Calculated properties

formula  system  functional  remark  reaction energy before product desorption, relative to the separated reactants [eV]
bare (0001) face of cobalt  reaction HfCl4 → HfCl3* + Cl* at a full inhibitor layer of ethanol (bound by EtOH → C2H5O* + ½ H2; 5.4 per nm²), less one molecule per cell,, simulation cell cross-section 1.47 nm²  r²SCAN+rVV10  not checked against measurements; the inhibitors move aside, over an unknown barrier; the reference layer relaxed to a lower form  -1.54